Calculated properties

NaCl-type dysprosium monoantimonide
functional: r²SCAN
intermediate-to-maximum principal plasma frequency ratio: 1
solar absorptance of a flat surface: 60 %
daylight transmittance at a film thickness of 10 nm: 36 %
−Re(ε)/Im(ε) at a wavelength of 532 nm: 0.00
532 nm reflectivity: 38 %
reflectance difference between polarizations at 532 nm: 0 points

Fe4Ni [R-3m]
functional: r²SCAN
intermediate-to-maximum principal plasma frequency ratio: 0.98
solar absorptance of a flat surface: 34 %
daylight transmittance at a film thickness of 10 nm: 27 %
−Re(ε)/Im(ε) at a wavelength of 633 nm: 0.46
633 nm reflectivity: 62 %
reflectance difference between polarizations at 633 nm: 2 points

V$_{4}$TaH$_{4}$ [I4/m]
functional: r2SCAN+rVV10
intermediate-to-maximum principal plasma frequency ratio: 0.91
solar absorptance of a flat surface: 41 %
daylight transmittance at a film thickness of 10 nm: 18 %
−Re(ε)/Im(ε) at a wavelength of 633 nm: 0.00
633 nm reflectivity: 55 %
reflectance difference between polarizations at 633 nm: 2 points

Co$_{3}$Fe$_{2}$Mn [P4/mmm]
functional: r²SCAN
intermediate-to-maximum principal plasma frequency ratio: 0.94
solar absorptance of a flat surface: 42 %
daylight transmittance at a film thickness of 10 nm: 20 %
−Re(ε)/Im(ε) at a wavelength of 300 nm: 0.66
300 nm reflectivity: 63 %
reflectance difference between polarizations at 300 nm: 3 points

Cu$_{10}$MgSr [Pmmm]
functional: r²SCAN
intermediate-to-maximum principal plasma frequency ratio: 0.78
solar absorptance of a flat surface: 27 %
daylight transmittance at a film thickness of 200 nm: 0.00 %
−Re(ε)/Im(ε) at a wavelength of 555 nm: 0.87
555 nm reflectivity: 65 %
reflectance difference between polarizations at 555 nm: 2 points

Ga$_{3}$Fe$_{5}$ [Cmmm]
functional: r²SCAN
intermediate-to-maximum principal plasma frequency ratio: 0.96
solar absorptance of a flat surface: 36 %
daylight transmittance at a film thickness of 10 nm: 27 %
−Re(ε)/Im(ε) at a wavelength of 633 nm: 0.33
633 nm reflectivity: 60 %
reflectance difference between polarizations at 633 nm: 5 points

YCaSi$_{2}$ [Amm2]
functional: r²SCAN
intermediate-to-maximum principal plasma frequency ratio: 0.52
solar absorptance of a flat surface: 55 %
−Re(ε)/Im(ε) at a wavelength of 1064 nm: 0.09
1064 nm reflectivity: 52 %
reflectance difference between polarizations at 1064 nm: 22 points

Co$_{4}$VTi$_{5}$ [P4/mmm]
functional: r²SCAN
intermediate-to-maximum principal plasma frequency ratio: 1
solar absorptance of a flat surface: 46 %
daylight transmittance at a film thickness of 10 nm: 20 %
−Re(ε)/Im(ε) at a wavelength of 633 nm: 0.00
633 nm reflectivity: 49 %
reflectance difference between polarizations at 633 nm: 1 points

NdCu2Si2 [I4/mmm]
functional: r²SCAN
intermediate-to-maximum principal plasma frequency ratio: 0.97
solar absorptance of a flat surface: 46 %
daylight transmittance at a film thickness of 10 nm: 27 %
−Re(ε)/Im(ε) at a wavelength of 633 nm: 0.00
633 nm reflectivity: 53 %
reflectance difference between polarizations at 633 nm: 0 points

PdScSi [Pnma]
functional: r²SCAN
intermediate-to-maximum principal plasma frequency ratio: 0.58
solar absorptance of a flat surface: 49 %
daylight transmittance at a film thickness of 10 nm: 28 %
−Re(ε)/Im(ε) at a wavelength of 633 nm: 0.00
633 nm reflectivity: 51 %
reflectance difference between polarizations at 633 nm: 4 points

B1 zirconium(IV) carbide
functional: r²SCAN
intermediate-to-maximum principal plasma frequency ratio: 1
solar absorptance of a flat surface: 52 %
daylight transmittance at a film thickness of 10 nm: 32 %
−Re(ε)/Im(ε) at a wavelength of 633 nm: 0.00
633 nm reflectivity: 46 %
reflectance difference between polarizations at 633 nm: 0 points

Ba8Ca3Nb5O24 [I4/mmm]
functional: r²SCAN
intermediate-to-maximum principal plasma frequency ratio: 1
solar absorptance of a flat surface: 87 %
daylight transmittance at a film thickness of 10 nm: 96 %
−Re(ε)/Im(ε) at a wavelength of 633 nm: 0.00
633 nm reflectivity: 13 %
reflectance difference between polarizations at 633 nm: 1 points

NaTl (sodium thallide) [Cmcm]
functional: r²SCAN
intermediate-to-maximum principal plasma frequency ratio: 0.98
solar absorptance of a flat surface: 25 %
daylight transmittance at a film thickness of 10 nm: 45 %
−Re(ε)/Im(ε) at a wavelength of 633 nm: 2.14
633 nm reflectivity: 77 %
reflectance difference between polarizations at 633 nm: 31 points

Nb$_{3}$C$_{2}$ [Fddd]
functional: r²SCAN
intermediate-to-maximum principal plasma frequency ratio: 0.84
solar absorptance of a flat surface: 45 %
daylight transmittance at a film thickness of 200 nm: 0.00 %
−Re(ε)/Im(ε) at a wavelength of 555 nm: 0.00
555 nm reflectivity: 52 %
reflectance difference between polarizations at 555 nm: 5 points

Ni$_{3}$CuO$_{6}$ [R3]
functional: r²SCAN
remark: only rough, in a semimetal
intermediate-to-maximum principal plasma frequency ratio: 0.93

TaYGe [P4/nmm]
functional: r2SCAN+rVV10
intermediate-to-maximum principal plasma frequency ratio: 1
solar absorptance of a flat surface: 51 %
daylight transmittance at a film thickness of 10 nm: 26 %
−Re(ε)/Im(ε) at a wavelength of 633 nm: 0.00
633 nm reflectivity: 49 %
reflectance difference between polarizations at 633 nm: 1 points

WTa$_{7}$ [R-3m]
functional: r2SCAN+rVV10
intermediate-to-maximum principal plasma frequency ratio: 1
solar absorptance of a flat surface: 33 %
daylight transmittance at a film thickness of 10 nm: 36 %
−Re(ε)/Im(ε) at a wavelength of 1064 nm: 3.66
1064 nm reflectivity: 92 %
reflectance difference between polarizations at 1064 nm: 0 points

Ti4Cd2O [C2/m]
functional: r²SCAN
intermediate-to-maximum principal plasma frequency ratio: 0.91
solar absorptance of a flat surface: 45 %
daylight transmittance at a film thickness of 200 nm: 0.00 %
−Re(ε)/Im(ε) at a wavelength of 555 nm: 0.02
555 nm reflectivity: 52 %
reflectance difference between polarizations at 555 nm: 4 points

PtCaGe [Pnma]
functional: r²SCAN
intermediate-to-maximum principal plasma frequency ratio: 0.86
solar absorptance of a flat surface: 43 %
daylight transmittance at a film thickness of 10 nm: 47 %
−Re(ε)/Im(ε) at a wavelength of 633 nm: 0.38
633 nm reflectivity: 55 %
reflectance difference between polarizations at 633 nm: 31 points

Hf$_{4}$AlN$_{3}$ [P6$_{3}$/mmc]
functional: r²SCAN
intermediate-to-maximum principal plasma frequency ratio: 0.93
solar absorptance of a flat surface: 37 %
daylight transmittance at a film thickness of 200 nm: 0.00 %
−Re(ε)/Im(ε) at a wavelength of 555 nm: 0.41
555 nm reflectivity: 64 %
reflectance difference between polarizations at 555 nm: 10 points

Y$_{2}$La$_{2}$O [P4/mmm]
functional: r²SCAN
intermediate-to-maximum principal plasma frequency ratio: 1
solar absorptance of a flat surface: 36 %
daylight transmittance at a film thickness of 200 nm: 0.00 %
−Re(ε)/Im(ε) at a wavelength of 555 nm: 0.63
555 nm reflectivity: 63 %
reflectance difference between polarizations at 555 nm: 3 points

AlCu$_{4}$ [P2$_{1}$3]
functional: r²SCAN
intermediate-to-maximum principal plasma frequency ratio: 1
solar absorptance of a flat surface: 31 %
daylight transmittance at a film thickness of 200 nm: 0.00 %
−Re(ε)/Im(ε) at a wavelength of 555 nm: 0.58
555 nm reflectivity: 64 %
reflectance difference between polarizations at 555 nm: 0 points

Zr$_{3}$C$_{2}$ [R-3m]
functional: r2SCAN+rVV10
intermediate-to-maximum principal plasma frequency ratio: 1
solar absorptance of a flat surface: 50 %
daylight transmittance at a film thickness of 10 nm: 30 %
−Re(ε)/Im(ε) at a wavelength of 633 nm: 0.00
633 nm reflectivity: 43 %
reflectance difference between polarizations at 633 nm: 9 points

Ti2GaN [P63/mmc]
functional: r²SCAN
intermediate-to-maximum principal plasma frequency ratio: 1
solar absorptance of a flat surface: 45 %
daylight transmittance at a film thickness of 10 nm: 19 %
−Re(ε)/Im(ε) at a wavelength of 633 nm: 0.00
633 nm reflectivity: 51 %
reflectance difference between polarizations at 633 nm: 6 points

La$_{8}$Ge$_{5}$Te [I-4]
functional: r²SCAN
intermediate-to-maximum principal plasma frequency ratio: 0.79
solar absorptance of a flat surface: 54 %
daylight transmittance at a film thickness of 10 nm: 32 %
−Re(ε)/Im(ε) at a wavelength of 633 nm: 0.00
633 nm reflectivity: 43 %
reflectance difference between polarizations at 633 nm: 1 points

Fe$_{13}$Ge$_{2}$ [P-1]
functional: r²SCAN
intermediate-to-maximum principal plasma frequency ratio: 0.95
solar absorptance of a flat surface: 38 %
daylight transmittance at a film thickness of 10 nm: 25 %
−Re(ε)/Im(ε) at a wavelength of 633 nm: 0.15
633 nm reflectivity: 56 %
reflectance difference between polarizations at 633 nm: 2 points

WTaB [P4/mbm]
functional: r²SCAN
intermediate-to-maximum principal plasma frequency ratio: 0.93
solar absorptance of a flat surface: 43 %
daylight transmittance at a film thickness of 10 nm: 23 %
−Re(ε)/Im(ε) at a wavelength of 633 nm: 0.00
633 nm reflectivity: 49 %
reflectance difference between polarizations at 633 nm: 7 points

Ir$_{3}$Mg$_{13}$ [R-3c]
functional: r²SCAN
intermediate-to-maximum principal plasma frequency ratio: 0.96
solar absorptance of a flat surface: 36 %
daylight transmittance at a film thickness of 10 nm: 29 %
−Re(ε)/Im(ε) at a wavelength of 633 nm: 0.08
633 nm reflectivity: 50 %
reflectance difference between polarizations at 633 nm: 8 points

Heusler SnZrCo$_{2}$ [Fm-3m]
functional: r²SCAN
intermediate-to-maximum principal plasma frequency ratio: 1
solar absorptance of a flat surface: 54 %
daylight transmittance at a film thickness of 200 nm: 0.00 %
−Re(ε)/Im(ε) at a wavelength of 555 nm: 0.00
555 nm reflectivity: 49 %
reflectance difference between polarizations at 555 nm: 0 points

Cu$_{8}$Mn [I4/mmm]
functional: r²SCAN
intermediate-to-maximum principal plasma frequency ratio: 0.86
solar absorptance of a flat surface: 25 %
daylight transmittance at a film thickness of 10 nm: 30 %
−Re(ε)/Im(ε) at a wavelength of 250 nm: 0.081
250 nm reflectivity: 39 %
reflectance difference between polarizations at 250 nm: 1 points

NiTmGe [Pnma]
functional: r²SCAN
intermediate-to-maximum principal plasma frequency ratio: 0.74
solar absorptance of a flat surface: 51 %
daylight transmittance at a film thickness of 10 nm: 32 %
−Re(ε)/Im(ε) at a wavelength of 633 nm: 0.00
633 nm reflectivity: 49 %
reflectance difference between polarizations at 633 nm: 13 points

Nb$_{3}$ZrN$_{4}$ [Pm-3m]
functional: r²SCAN
intermediate-to-maximum principal plasma frequency ratio: 1
solar absorptance of a flat surface: 13 %
daylight transmittance at a film thickness of 10 nm: 44 %
−Re(ε)/Im(ε) at a wavelength of 633 nm: 3.51
633 nm reflectivity: 89 %
reflectance difference between polarizations at 633 nm: 0 points